First-principles data

ZrHfGeSiO₈ (Pmmm, No. 47) was studied in SevenNet-0 (machine-learned potential) (remark: doubtful: the cell and its end members may not have kept one structure), where its formation energy referenced to the Pmmm phases of ZrGe₂SiO₈ and ZrHf₂SiO₈ equals 26.05 meV atom⁻¹.